Calculated properties

| crystal | space group | case | functional | remark | result | expt. |
|---|---|---|---|---|---|---|
| α-NiMoO4 | C2/m | - | optB88-vdW | doubtful: it includes the strain energy of another functional's geometry | formation energy per atom -1.80 eV per atom | formation enthalpy = -251.3 kcal/mol (298 K) |
| Cs2KIrH6 | Fm-3m, no. 225 | neutral K antisite on the Cs site, 40 atoms/cell | DFT (r2SCAN) | - | mean radial displacement of the defect's first coordination shell (positive outward) -0.074 Å; largest displacement of a host atom 0.079 Å | - |
| TaCrGaC | P-3m1, no. 164 | - | r2SCAN+rVV10 | doubtful: it includes the strain energy of another functional's geometry | formation energy per atom -0.29 eV per atom | - |
| Ti2PdAl8 | P4/mmm | - | DFT (r2SCAN) | - | density of states N(E) averaged over approximately E_F ± 0.4 eV 0.452 states/eV per atom | - |
| La2Ir3CoSi4 | P-4m2, no. 115 | neutral Si vacancy defect (next to 2 Co, 2 Ir and 1 Si), 30 atoms/cell | HISS | - | density of states N(E) averaged over approximately E_F ± 0.4 eV 0.327 states/eV per atom | - |
| Ti3Ni3Ge2Si | P-62m | - | PET-OMat-S (machine-learned potential) | - | C44 107.5 GPa; Voigt-Reuss-Hill Poisson ratio ν_VRH 0.290; v_L (polycrystal) 6.262 km s⁻¹; isotropic aggregate V_S 3.405 km s⁻¹; Debye temperature from elastic constants 473.0 K | - |
| Ca2Ni3O8 | C2/m, no. 12 | - | DFT (r2SCAN) | - | average volume per atom 11.1 A^3/atom | - |
| In6Sn | R-3, no. 148 | (11-20)-oriented surface, 14.0 Å slab | MGGAC | - | workfunction 4.10 eV | - |
| RuPt2CuAl2 | P-4m2, no. 115 | - | HISS | - | density of states N(E) averaged over approximately E_F ± 0.4 eV 0.300 states/eV per atom | - |
| CaMnNiP2 | I-4m2, no. 119 | neutral Ca vacancy defect, vs. pure elements, 25 atoms/cell | DFT-PBEsol | - | ΔE_f 2.89 eV | - |
| PbCdSTe | Pmm2 | neutral S vacancy (next to 2 Cd and 4 Pb), 32-atom cell, from the pure elements | rVV10 | - | ΔE_f 1.82 eV | - |
| Ba2NiPtGe6 | Amm2, no. 38 | - | MACE-MPA-0 (machine-learned potential) | - | isotropic shear modulus μ (Hill approximation) 36.40 GPa; E_VRH 92.94 GPa; ω_max(Γ) of the simulation cell 200.8 cm^-1; mixing energy relative to BaNiGe3 and BaPtGe3 in the I4mm structure -4.608 meV atom⁻¹; Voigt-Reuss-Hill Poisson ratio ν_VRH 0.277; v_L (polycrystal) 3.984 km s⁻¹ | - |
| In5GeSe2S2 | C2/m, no. 12 | - | DFT (r2SCAN) | - | average distance from S to its 6 nearest neighbors 2.849 Å; average distance from Se to its 6 nearest neighbors 2.902 Å | - |
| WRu2Ga | P4/mmm, no. 123 | (110)-oriented surface, 8.4 Å slab | r2SCAN+SOC | - | E_surf 2.36 J/m² | - |
| Cd4Hg3ZnS8 | Pm, no. 6 | neutral Hg antisite on the Cd site (site 3 of 4), 32 atoms/cell | DFT (r2SCAN) | - | mean radial displacement of the defect's first coordination shell (positive outward) 0.020 Å; largest displacement of a host atom 0.028 Å | - |
| Sn4S3Se2Te3 | P3m1 | neutral Sn vacancy (site 2 of 4), 36-atom cell | DFT (r2SCAN) | - | density of states N(E) averaged over approximately E_F ± 0.4 eV 0.165 states/eV per atom | - |
| Cd4HgSeTe4 | Cm | (010) surface, 4.5 Å film | HLE16 | - | EA 4.30 eV | - |
| Au2Cu | I4/mmm | Ni substituting for Au, 1 in 18 | HISS | doubtful: the cells may differ in a second way, such as a distortion that only some of them made, so their differences needn't come from the stated change | density of states N(E) averaged over approximately E_F ± 0.4 eV 0.201 states/eV per atom | - |
| GaAl3P3As | Amm2, no. 38 | neutral Ga antisite on the Al site (next to 1 As and 3 P), 32 atoms/cell | hybrid DFT (HSE06) | - | calculated largest energy gap near the Fermi level 1.963 eV; calculated energy gap between occupied and unoccupied states 1.963 eV | - |
| kotulskite (PdTe) | P63/mmc, no. 194 | (10-10)-oriented surface, 10.8 Å slab | DFT (r2SCAN) | - | density of states N(E) averaged over approximately E_F ± 0.2 eV 0.457 states/eV per atom | - |
| SrMgPd | Pnma, no. 62 | (100)-oriented surface, 11.3 Å slab | r2SCAN+D3(BJ)-ATM | - | density of states N(E) averaged over approximately E_F ± 0.2 eV 0.491 states/eV per atom | - |
| TiWB2 | Pmc21, no. 26 | (010)-oriented surface, 13.4 Å slab | DFT-PBEsol | - | workfunction 4.58 eV | - |
| InGa4AsSb4 | Imm2, no. 44 | (100)-oriented surface, 4.3 Å slab | HISS+SOC | - | calculated min. direct gap 2.004 eV | - |
| Rb2TeBr6 | I4/m, no. 87 | (101)-oriented surface, 18.6 Å slab | hybrid DFT (HSE06) | - | calculated min. direct gap 2.941 eV | - |
| CaY4Pt5 | P4/mmm, no. 123 | (101)-oriented surface, 6.8 Å slab | PET-OMAD-S (machine-learned potential) | - | E_surf 1.43 J/m² | - |
| SrScSn | P4/nmm, no. 129 | (100)-oriented surface, 11.9 Å slab | DFT (LDA) | - | workfunction 3.39 eV | - |
| tetragonal Cu3AsS4 | - | substitutional C on the S site, 1-in-16 replacement | r2SCAN+D3(BJ)-ATM | doubtful: it includes the strain energy of another functional's geometry | substitutional energy 3.55 eV | - |
| Ba2TiMnSe6 | P-3m1, no. 164 | - | TM | doubtful: it includes the strain energy of another functional's geometry | formation energy per atom -1.41 eV per atom | - |
| SrMg9Y2 | C2/m, no. 12 | - | hybrid DFT (HSE06) | - | density of states N(E) averaged over approximately E_F ± 0.4 eV 0.637 states/eV per atom | - |
| Sc3InN2 | P63/mmc, no. 194 | substitutional P on the N site, 25% P substitution | OFR2 | - | density of states N(E) averaged over approximately E_F ± 0.4 eV 0.342 states/eV per atom | - |
| Hf4S7Se | Cm, no. 8 | two-dimensional crystal, thickness of 2 layers | rVV10 | - | energy of cleavage 0.39 J/m² | - |
| V2Te3 | R-3, no. 148 | - | BEEF-vdW | not the ground state | formation energy per atom -0.30 eV per atom | - |